Computed values

N substituting for O at the 180° domain wall on (010) in ferroelectric orthorhombic (Pca2_1) HfO$_{2}$, tetragonal mode preserved across the wall, polar layers in registry, charge state -1, defect at (0.25, 0.25, 0.25) in the nonpolar parent cell, 4-fold coordinated O site, one defect per 53 Å² of wall, wall motion with O remaining inside its cation tetrahedron / PBEsol on r2SCAN+rVV10 geometries (remark: not checked against measurements) / barrier to domain-wall motion in the defect-free reference, same wall area 0.234 eV
F_O at the 180° domain wall parallel to (100) in the tetragonal phase of PbTiO$_{3}$, SrTiO$_{3}$-clamped a and b axes, net charge +1 on the defect, crystal coordinates (0, 0.5, 0.5) in the non-polar parent cell, defect density on the wall 1 per 65 Å², wall moving as a whole flat front / LDA on r2SCAN+rVV10 geometries (remark: not checked against measurements; may not be converged with the cell's length) / barrier to domain-wall motion in the defect-free reference, same wall area 0.360 eV
sulfur substituting for nitrogen at the 180-degree domain wall on (11$\bar{2}$0) in wurtzite AlN, armchair IDB, q = +1, 1 defect per 107 Å² of wall, rigid planar wall motion / r2SCAN on r2SCAN+rVV10 geometries (remark: not checked against measurements) / barrier to domain-wall motion in the defect-free reference, same wall area 2.048 eV
Al substituting for Hf paired with an O vacancy at the 180° domain wall on (100) in polar orthorhombic (Pca2₁) Hf$_{0.5}$Zr$_{0.5}$O$_{2}$, wall retaining the tetragonal pattern and polar-layer alignment and moving with O kept inside its cation tetrahedron, layer-by-layer cation order along [001], q = +1, defect at reduced coordinates (0, 0, 0) and (0.25, -0.25, 0.25) of the nonpolar parent structure, 3-fold oxygen site, 51 Å² of wall per defect / HSE06 on r2SCAN+rVV10 geometries (remark: not checked against measurements; depends on the cell's width) / barrier to domain-wall motion in the defect-free reference, same wall area 0.297 eV
H substituting for O at the 180° domain wall on (010) in ferroelectric orthorhombic (Pca2_1) HfO$_{2}$, sign-flipped tetragonal distortion, zero polar-layer shift, Pbca-like at the wall, q = +1, defect at x = 0.25, y = 0.25, z = 0.25 of the nonpolar parent cell, 4-fold O site, areal density 1/(53 Å²) on the wall, wall migration with oxygen passing through the plane of cations / HSE06 on r2SCAN+rVV10 geometries (remark: not checked against measurements) / barrier to domain-wall motion in the defect-free reference, same wall area 0.930 eV
Y substituting for Hf at the 180° domain wall on (010) in ferroelectric orthorhombic (Pca2_1) Hf$_{0.5}$Zr$_{0.5}$O$_{2}$, Pbca-like DW, reversed tetragonal mode, in-register polar layers, c-layered cations, q = -1, defect at nonpolar parent position (0, 0, 0), A$_{DW}$ = 53 Å² per defect, DW motion via the through-cation-plane O path / LDA on r2SCAN+rVV10 geometries (remark: not checked against measurements) / barrier to domain-wall motion in the defect-free reference, same wall area 0.766 eV
Al substituting for Hf paired with an O vacancy at the 180° domain wall on (010) in polar orthorhombic (Pca2₁) HfO$_{2}$, opposite sign of tetragonal distortion in the two domains, no polar-layer offset, local Pbca structure, defect of charge +1 at fractional coordinates (0, 0, 0) and (-0.25, -0.25, -0.25) of the paraelectric parent, 3-coordinated oxygen site, wall area 53 Å² per defect, oxygen crosses the cation plane as the wall moves / LDA on r2SCAN+rVV10 geometries (remark: not checked against measurements) / barrier to domain-wall motion in the defect-free reference, same wall area 0.840 eV
Sc in place of Ti at the 180° domain wall on (100) in tetragonal PbTiO3, with a and b clamped to SrTiO3, charge -1, defect at (0.5, 0.5, 0.5) of the non-polar parent's cell, one defect per 65 Å² of wall, wall moving held flat / HSE06 on r2SCAN+rVV10 geometries (remark: not checked against measurements; may not be converged with the cell's length) / barrier to domain-wall motion in the defect-free reference, same wall area 0.402 eV